DFT results

## clean (111) facet of Ir, reaction MoO2Cl2 → MoO2Cl* + Cl* at a full inhibitor layer of aniline (bound by aniline → aniline*; 1.3 per nm²), 1.59 nm² cell
r2SCAN+rVV10 results
Mo–Cl distance between the reacting atoms in the transition state: 3.93 Å
Mo–Ir distance between the reacting atoms in the transition state: 2.36 Å
Cl–Ir distance between the reacting atoms in the transition state: 2.43 Å